A neutral Se-site vacancy (site 5 of 6) in W3NbS2Se6 (P3m1) (relative to the pure elements, supercell of 36 atoms) was studied in PET-MAD-S 1.6 (machine-learned potential) (remark: doubtful: it includes the strain energy of another functional's geometry), where its formation energy equals 3.28 eV.

A neutral Co-on-Ag antisite in Al2AgCo (P4/mmm) (cell size N_atoms = 32) was studied in DFT (PBEsol), where its mean outward shift of the defect site's first shell of neighbours equals -0.064 Å and its largest shift of a host atom equals 0.081 Å.

Within WC, Al (Fm-3m) is found to have a density of states within about 0.2 eV of the Fermi level of 0.390 states/eV per atom and a mean Fermi velocity of 14.99 10⁵ m/s.

Fe2Se3O9 (P63/m) was studied in DFT (PBEsol) (remark: not the ground state), where its largest spin moment on one atom equals 3.696 μB.

Within DFT (PBE), Cu5Ir (C2/m) is found to have a theoretical band gap of 0.00 eV.

SnSiO4(110) (C2221) (15.3 Å thick film) was studied in HSE06 hybrid DFT, where its theoretical smallest direct gap equals 4.517 eV.

Within DFT (PBE), AlMo3 (Immm) is found to have a density of states within about 0.4 eV of the Fermi level of 0.729 states/eV per atom.

A neutral O-site vacancy (next to 3 Al) in Al3ScO6 (Cm) (relative to the pure elements, supercell of 30 atoms) was studied in SevenNet-0 (machine-learned potential), where its formation energy equals 7.47 eV.

Within DFT-LDA, Ge2SSe (P21/m) is found to have a hole mass (harmonic mean over directions) of 0.469 m_e.

Ga6In2As5N3 (Pm) was studied in r2SCAN meta-GGA, where its mean distance from Ga to its nearest neighbour equals 2.026 Å.

A neutral Li interstitial in 2H-SiC (P63mc) (36-atom cell) was studied in DFT (PBEsol), where its largest shift of a host atom equals 0.105 Å.

Within DFT (PBE), TlSe-type InTlSe2(101) (10.4 Å thick film) (remark: doubtful: it includes the strain energy of another functional's geometry) is found to have a surface energy of 0.37 J/m2.

Within DFT-LDA, alpha-Ga2O3 is found to have a theoretical band gap of 2.73 eV. As measured, Ga2O3 (R-3c) has a band gap of 5.1 eV (α, corundum).

MoWSe2Te2 (Cm) was studied in rev-vdW-DF2, where its hole mass (harmonic mean over directions) equals 1.492 m_e.

Within DFT-LDA, TiPBr (P3m1) (remark: doubtful) is found to have a hole mass (harmonic mean over directions) of 1.508 m_e.

In2SeS (P-3m1) was studied in PBE+D3(BJ), where its electron effective mass equals 0.10 m_e.

Within RPBE, BiKS2(11-20) (R-3m) (10.2 Å thick film) is found to have an electron affinity of 2.96 eV.

Ga5As2Sb3(100) (Imm2) (8.4 Å thick film) was studied in WC, where its electron affinity equals 3.80 eV.

A neutral O-site vacancy (next to 2 Co, 3 Na and 1 Sn) in SnCoNa2O4 (C2/m) (relative to the pure elements, supercell of 32 atoms) was studied in DFT (PBE), where its formation energy equals 3.80 eV.

Within DFT (PBEsol), orthorhombic NiGe(001) (Pnma) (11.5 Å thick film) is found to have a density of states within about 0.2 eV of the Fermi level of 0.457 states/eV per atom.

Within PET-MAD-S 1.6 (machine-learned potential), a two-dimensional (2D) nanosheet of Sn4NbTaSe12 is found to have an energy of mixing from NbSn2Se6 and TaSn2Se6 as such sheets of -0.499 meV/atom.

Within r2SCAN+SOC, Mo2Ta(100) (Fmmm) (4.8 Å thick film) is found to have a work function of 3.97 eV.

WPt (P4/mmm) was studied in PET-MAD-S 1.6 (machine-learned potential), where its volume equals 15.3 Å³/atom.

Within PET-OMat-S (machine-learned potential), L10 NiPd (P4/mmm) (remark: without LO-TO splitting) is found to have a highest zone-center phonon of 238 cm-1.

Within PBE+D3(BJ), a sheet of As2Se3 (R-3m) (1 layer) is found to have a mean distance to the nearest neighbour of 2.655 Å, a height between the outermost atoms of 6.451 Å and a lattice constant a of 3.754 Å.

Within r2SCAN meta-GGA, Ru2ThGe2(100) (I4/mmm) (4.2 Å thick film) is found to have a work function of 4.41 eV.

The (100) surface of Pt2Si (I4/mmm) (9.8 Å film) was studied in DFT (PBEsol), where its surface energy equals 1.83 J/m2.

GeSnO4 (Cmmm) was studied in DFT (PBE), where its formation energy equals -1.58 eV/atom.

Within DFT (PBEsol), GaAlP2 (Cm) is found to have a formation energy of -0.49 eV/atom.

Within DFT (PBEsol), Nb2ZrHfO8 (I-42m) is found to have a density of 7.611 g/cm³, a mean distance to the nearest neighbour of 2.048 Å, a lattice constant a of 5.021 Å, a lattice constant c of 10.10 Å, a mean distance from Zr to its 4 nearest neighbours of 2.082 Å and a mean distance from Hf to its 4 nearest neighbours of 2.051 Å.

TaW (Cmmm) was studied in DFT (PBE), where its formation energy equals -0.06 eV/atom.

Within DFT-LDA, the (11-20) surface of PbSnSeTe (R3m) (4.5 Å film) is found to have an electron affinity of 3.73 eV.